Simulation summary

formula, space group, system, theory, remark, result
Ta3Mo2Fe, P4/mmm, -, PBEsol+DMFT, -, largest persistent d-electron local moment in the paramagnet 0.529 μB; largest instantaneous d-shell moment m_inst 1.831 μB; mass enhancement m*/m 1.368
Tl2MnSiSe4, I-42m, "(100) surface, 11.9 Å film", PBEsol+DMFT, not the ground state, largest persistent d-electron local moment in the paramagnet 4.812 μB; largest instantaneous d-shell moment m_inst 4.832 μB
VPd5As, "P4/mmm, #123", -, PBEsol+DMFT, -, largest persistent d-electron local moment in the paramagnet 2.336 μB; largest instantaneous d-shell moment m_inst 2.743 μB
Cr2MnZnF8, C2/m, "(100) surface, 10.2 Å film", PBEsol+DMFT, not the ground state, largest persistent d-electron local moment in the paramagnet 4.931 μB; largest instantaneous d-shell moment m_inst 4.938 μB
Fe2Ni7, "P-62m, #189", "neutral Ni vacancy (11-fold site), 27-atom supercell", PBEsol+DMFT, -, largest persistent d-electron local moment in the paramagnet 2.354 μB; largest instantaneous d-shell moment m_inst 2.642 μB
RuTlTeO6, P312, "(11-20) surface, 10.5 Å film", PBEsol+DMFT, -, largest persistent d-electron local moment in the paramagnet 0.665 μB; largest instantaneous d-shell moment m_inst 1.679 μB; mass enhancement m*/m 1.494
H4FeNBr3, P63, "P substituting for N, 1 in 4", PBEsol+DMFT, -, largest persistent d-electron local moment in the paramagnet 3.872 μB; largest instantaneous d-shell moment m_inst 3.889 μB
Ta4FeP, "P4/mcc, #124", -, PBEsol+DMFT, -, largest persistent d-electron local moment in the paramagnet 0.191 μB; largest instantaneous d-shell moment m_inst 1.732 μB
Zr3Cr2N5, C2/m, "neutral Cr vacancy, 30-atom cell", PBEsol+DMFT, -, largest persistent d-electron local moment in the paramagnet 2.610 μB; largest instantaneous d-shell moment m_inst 2.890 μB
TaCo2Ni, "P4/mmm, #123", -, PBEsol+DMFT, -, largest persistent d-electron local moment in the paramagnet 0.257 μB; largest instantaneous d-shell moment m_inst 1.433 μB
DyNi2P2, "I4/mmm, #139", "substitutional Y on the Dy site, site fraction 1/5", PBEsol+DMFT, -, largest persistent d-electron local moment in the paramagnet 0.032 μB; largest instantaneous d-shell moment m_inst 0.962 μB
TiRuFeAl(110), "F-43m, #216", slab thickness = 8.4 Å, PBEsol+DMFT, -, largest persistent d-electron local moment in the paramagnet 1.396 μB; largest instantaneous d-shell moment m_inst 2.143 μB; mass enhancement m*/m 1.937
ZrNbTe4, P-3m1, "V substituting for Nb, 1 in 4", PBEsol+DMFT, -, largest persistent d-electron local moment in the paramagnet 2.351 μB; largest instantaneous d-shell moment m_inst 2.772 μB
MnGaGe, "P4/nmm, #129", -, PBEsol+DMFT, -, largest persistent d-electron local moment in the paramagnet 1.816 μB; largest instantaneous d-shell moment m_inst 2.515 μB
ScCo2(10-10), "P63/mmc, #194", slab thickness = 8.2 Å, PBEsol+DMFT, -, largest persistent d-electron local moment in the paramagnet 0.868 μB; largest instantaneous d-shell moment m_inst 1.574 μB; mass enhancement m*/m 1.913
VSn2, -, "slab cut parallel to the (0001) plane, thickness of about 7 Å, with substitution of the outermost Sn by Al", PBEsol+DMFT, -, largest persistent d-electron local moment in the paramagnet 3.138 μB; largest instantaneous d-shell moment m_inst 3.398 μB
LaCoNi, "P-6m2, #187", -, PBEsol+DMFT, -, largest persistent d-electron local moment in the paramagnet 0.448 μB; largest instantaneous d-shell moment m_inst 1.500 μB
HfIrCoAl, "I-4m2, #119", -, PBEsol+DMFT, -, largest persistent d-electron local moment in the paramagnet 0.711 μB; largest instantaneous d-shell moment m_inst 1.515 μB; mass enhancement m*/m 2.288
V3CrSe8, R-3m, "sheet, 1 layer", PBEsol+DMFT, -, largest persistent d-electron local moment in the paramagnet 2.747 μB; largest instantaneous d-shell moment m_inst 3.098 μB
NbWV2S8, "Pmm2, #25", "neutral native Nb interstitial, 24-atom supercell", PBEsol+DMFT, -, largest persistent d-electron local moment in the paramagnet 0.209 μB; largest instantaneous d-shell moment m_inst 1.839 μB
FeGa, "R-3m, #166", "substitutional Bi on the Ga site (site 1 of 3), site fraction 1/13", PBEsol+DMFT, -, largest persistent d-electron local moment in the paramagnet 2.087 μB; largest instantaneous d-shell moment m_inst 2.462 μB
ZrPdSb(001), "Pnma, #62", slab thickness = 4.0 Å, PBEsol+DMFT, -, largest persistent d-electron local moment in the paramagnet 0.021 μB; largest instantaneous d-shell moment m_inst 0.702 μB; mass enhancement m*/m 1.006
Y2FeC2, "C2/m, #12", "neutral Y vacancy (5-fold site), 30-atom supercell", PBEsol+DMFT, -, largest persistent d-electron local moment in the paramagnet 0.936 μB; largest instantaneous d-shell moment m_inst 1.958 μB
FePt4Pd(110), "P4/mmm, #123", slab thickness = 7.7 Å, PBEsol+DMFT, -, largest persistent d-electron local moment in the paramagnet 2.931 μB; largest instantaneous d-shell moment m_inst 3.068 μB
Hf5Si3, "P63/mcm, #193", "substitutional Fe on the Si site, with 16.7% iron", PBEsol+DMFT, -, largest persistent d-electron local moment in the paramagnet 0.938 μB; largest instantaneous d-shell moment m_inst 2.025 μB
Ba3SrNi2O8, "Amm2, #38", -, PBEsol+DMFT, -, largest persistent d-electron local moment in the paramagnet 0.150 μB; largest instantaneous d-shell moment m_inst 1.226 μB
Ag2Cr2TiSe6(10-10), "P-31m, #162", slab thickness = 16.3 Å, PBEsol+DMFT, -, largest persistent d-electron local moment in the paramagnet 3.309 μB; largest instantaneous d-shell moment m_inst 3.537 μB
CaMn2As2, P-3m1, "Se substituting for As, 1 in 12", PBEsol+DMFT, -, largest persistent d-electron local moment in the paramagnet 4.641 μB; largest instantaneous d-shell moment m_inst 4.681 μB
Fe8Al3(10-11), "R-3m, #166", slab thickness = 3.4 Å, PBEsol+DMFT, -, largest persistent d-electron local moment in the paramagnet 2.513 μB; largest instantaneous d-shell moment m_inst 2.751 μB
Mo3W3Si2, "R32, #155", -, PBEsol+DMFT, -, largest persistent d-electron local moment in the paramagnet 0.074 μB; largest instantaneous d-shell moment m_inst 1.721 μB; mass enhancement m*/m 1.047
Na2NbVS4, "P-6m2, #187", "substitutional Ti on the vanadium site, site fraction 1/4", PBEsol+DMFT, "doubtful: differences from other cells or methods may come from unequal k-meshes, smearings or other settings", largest persistent d-electron local moment in the paramagnet 0.623 μB; largest instantaneous d-shell moment m_inst 1.970 μB
BaNi2Si(100), "Pmmn, #59", slab thickness = 8.0 Å, PBEsol+DMFT, -, largest persistent d-electron local moment in the paramagnet 0.075 μB; largest instantaneous d-shell moment m_inst 0.943 μB; mass enhancement m*/m 1.201